DFT results

r²SCAN gives the (100) surface of Rb2ZnH4 [Pnma] (ending in Rb over H) a shift of the outer Rb atoms toward the vacuum, relative to the slab midplane of -0.18 angstrom.

r²SCAN gives the TmRhSn (10-10) surface [#189] (Tm termination above Rh) a shift of the outer Tm atoms toward the vacuum, relative to the slab midplane of -0.24 angstrom.